Simulation summary

transition-state theory on ωB97M-V//r2SCAN+rVV10 gives the reaction C6H15OSi* + H* → C6H16OSi at a full inhibitor layer of butyl(dimethylamino)dimethylsilane (bound by SiMe2(nBu)(NMe2) + H* → SiC6H15* + C2H7N; 2.1 per nm²) on a-SiO2 with a surface OH coverage of 4.1 per nm² (1.45 nm² surface unit cell) (remark: r2SCAN+rVV10 missed its lab check on layers' densities and losses; one patch of a glass that a learned potential made; the slab has a lower form; with estimated vibrations) an Arrhenius desorption energy E_des of the gaseous product, T = 250 °C of 0.96 eV and a base-10 logarithm of the product desorption rate constant in s⁻¹ at 250 °C of 8.6. harmonic transition-state theory on rev-vdW-DF2 predicts that the reaction Ru(hfac)2(CO)2* → Ru(CF3C(O)CC(CF3)O)(hfac)(CO)2* + H* on Ru(0001) (hfac: hexafluoroacetylacetonate) (remark: this method missed its lab check on barriers) has a 200 °C forward rate constant, log10(k/s⁻¹) of 2.4, a 300 °C forward rate constant, log10(k/s⁻¹) of 4.3, a 400 °C forward rate constant, log10(k/s⁻¹) of 5.7, a log10 of the reverse rate coefficient in s⁻¹ per surface site at 300 °C, for unit coverages of the reacting species of -7.2 and a reactive sticking coefficient at 300 °C (log10) of 0.0. RPBE//rev-vdW-DF2 gives the reaction CHNH* → CNH* + H* on Si-terminated Mo5Si3(110) (remark: not checked against measurements) a ΔE_rxn (species adsorbed separately) of 0.29 eV. optB88-vdW//rev-vdW-DF2 gives Co(0001) with adsorbed CH3NC(CH3)(O)NCH2 (remark: the same calculation in rev-vdW-DF2 missed its lab check) an energy of formation from CH4(g), NH3(g), H2O(g) and H2(g) of 4.44 eV. PBEsol ΔSCF on r2SCAN+rVV10 geometries predicts that a Cl atom (in Cl4Ta; bonded to Ta, and to Ir of the surface; Cl-Ta 2.79 Å, Cl-surface Ir 2.37 Å) of reacted TaCl5 (split into Cl4Ta (on Ir and O) and Cl (on Ir)) on O-covered Ir(111) (0.25 ML, fcc sites, 2×2) (areal coverage of 0.98 per square nanometer) (remark: its lab check passed, but had no case like this; other products may be lower) has an EB(Cl 2p3/2) (EF = 0, calibrated to one experimental line) of 197.73 eV. HSE06-D3//r2SCAN+rVV10 predicts that H2S on clean α-Al2O3(1-102) (intact molecule, surface coverage 0.82 nm^-2) (remark: not checked against measurements; at best metastable, as a reacted form is lower in r2SCAN+rVV10) has an adsorption energy E_ads (negative = exothermic) of -0.89 eV. r2SCAN + spin-orbit coupling + Boltzmann transport with a constant relaxation time predicts that hexagonal YPtIn (P-62m) (r2SCAN-relaxed structure) (remark: the same calculation in r2SCAN missed its lab check on Hall coefficients for a constant mean free path; so anisotropic that a polycrystal's value can lie far from the mean) has an ordinary Hall coefficient for B ∥ a and ωcτ ≪ 1 at 295 K (RH < 0 for electrons) of 3.34 ×10⁻¹⁰ m³/C, a low-field ordinary Hall coefficient RH at 295 K for B ∥ c of 15.7 ×10⁻¹⁰ m³/C and an orientation-averaged normal Hall coefficient at 295 K (low field, negative for n-type conduction) of 7.45 ×10⁻¹⁰ m³/C. PW6B95-D3(BJ)//ωB97X-D3(BJ) predicts that the gas-phase reaction Hf(CH3O)(MeCp)2(CH3) + Si(NH2)4 → Hf(NHSi(NH2)3)(MeCp)2(CH3) + CH3OH (second reactant: a molecular model of an amino group; surface modeled: silicon nitride) (remark: not checked against measurements) has a 298 K activation enthalpy for the singlet channel measured from the separated-reactant asymptote of 56.8 kJ mol⁻¹.